Crystal; System; Theory; Remark; Result
amorphous SiO2 with 4.1 OH per nm²; "MoCl5 adsorbed on a full inhibitor layer of methanesulfonic acid (bound by MeSO3H + OH* → CH3SO3* + H2O; 3.4 per nm²), less one molecule per cell,, 1.45 nm² cell, gas at 10 Pa"; transition-state theory on rev-vdW-DF2//r2SCAN+rVV10; "not checked against measurements; one patch of a glass that a learned potential made; the slab has a lower form; with estimated vibrations"; log₁₀ of the equilibrium fractional surface coverage of the undissociated molecule at 400 °C, reactions excluded -8.3
W(110) (clean surface); "Mo(CO)6 adsorbed on a full inhibitor layer of hexafluoroacetylacetone (enol) (bound by Hhfac → C5HO2F6* + ½ H2; 2.0 per nm²), less one molecule per cell,, 1.48 nm² supercell, gas pressure 10 Pa"; transition-state theory on optB88-vdW//r2SCAN+rVV10; "not checked against measurements; with estimated vibrations"; log₁₀ of the equilibrium fractional surface coverage of the undissociated molecule at 250 °C, reactions excluded 0.0
Cu(111) (clean surface); HfI4 adsorbed, 0.88 nm² supercell, gas pressure 10 Pa; transition-state theory on rev-vdW-DF2//r2SCAN+rVV10; this method missed its lab check on desorption; log₁₀ of the equilibrium fractional surface coverage of the undissociated molecule at 250 °C, reactions excluded 0.0
a-Si3N4 with 4.3 NH2/nm² and 4.3 NH/nm²; "tricarbonyl(trimethylenemethane)ruthenium adsorbed on a full inhibitor layer of 2,2,6,6-tetramethyl-3,5-heptanedione (enol) (bound by Hthd + NH2* → C11H19O2* + NH3; 1.7 per nm²), 1.16 nm² supercell, gas pressure 10 Pa"; transition-state theory on HSE06-D3(BJ)//r2SCAN+rVV10; "not checked against measurements; one patch of a glass that a learned potential made; the slab has a lower form; with estimated vibrations"; log₁₀ of the equilibrium fractional surface coverage of the undissociated molecule at 250 °C, reactions excluded -9.6
amorphous HfO2 with 6.7 OH per nm²; "tricarbonyl(trimethylenemethane)ruthenium adsorbed on a full inhibitor layer of bis(dimethylamino)dimethylsilane (bound by SiMe2(NMe2)2 + H* → SiC4H12N* + C2H7N; 1.7 per nm²), less one molecule per cell,, 1.19 nm² cell, gas at 10 Pa"; transition-state theory on optB88-vdW//r2SCAN+rVV10; "not checked against measurements; one patch of a glass that a learned potential made; with estimated vibrations"; log₁₀ of the equilibrium fractional surface coverage of the undissociated molecule at 250 °C, reactions excluded -3.0
Mo(110) (clean surface); "MoOCl4 adsorbed on a full inhibitor layer of ethanol (bound by EtOH → C2H5O* + ½ H2; 5.9 per nm²), less one molecule per cell,, 1.54 nm² supercell, gas pressure 10 Pa"; transition-state theory on optB88-vdW//r2SCAN+rVV10; "not checked against measurements; the adsorbed precursor is ionized, so this holds only at about one per cell; the reference layer relaxed to a lower form; with estimated vibrations"; log₁₀ of the equilibrium fractional surface coverage of the undissociated molecule at 400 °C, reactions excluded 0.0
Ru(0001) (clean surface); "AlCl3 adsorbed on a full inhibitor layer of aniline (bound by aniline → C6H6N* + ½ H2; 1.9 per nm²), 1.57 nm² supercell, gas pressure 10 Pa"; transition-state theory on rev-vdW-DF2//r2SCAN+rVV10; "not checked against measurements; with estimated vibrations"; log₁₀ of the equilibrium fractional surface coverage of the undissociated molecule at 250 °C, reactions excluded 0.0
O-terminated TiN(111) with 1 ML O on the sites of the next N layer and H on 1/3 of the O atoms; butanal adsorbed, 0.93 nm² supercell, gas pressure 10 Pa; transition-state theory on rev-vdW-DF2//r2SCAN+rVV10; not checked against measurements; log₁₀ of the equilibrium fractional surface coverage of the undissociated molecule at 250 °C, reactions excluded -7.2
amorphous Al2O3 surface with an OH density of 7.2 nm⁻²; Si2H6 adsorbed, 1.11 nm² supercell, gas pressure 10 Pa; transition-state theory on r2SCAN+rVV10; "not checked against measurements; includes a surface proton's move; one patch of a glass that a learned potential made; the slab has a lower form"; log₁₀ of the equilibrium fractional surface coverage of the undissociated molecule at 250 °C, reactions excluded -6.3
hydroxylated m-ZrO2(-111), bridging OH coverage 4.5 nm⁻²; (ethylcyclopentadienyl)(pyrrolyl)ruthenium adsorbed, 1.33 nm² supercell, gas pressure 10 Pa; transition-state theory on HSE06-D3(BJ)//r2SCAN+rVV10; not checked against measurements; log₁₀ of the equilibrium fractional surface coverage of the undissociated molecule at 250 °C, reactions excluded 0.0